First-principles data

Q: What does r²SCAN+rVV10 give for RbLiSe in P4/nmm?
A: The energy spacing of the two uppermost valence bands is 0.00 eV.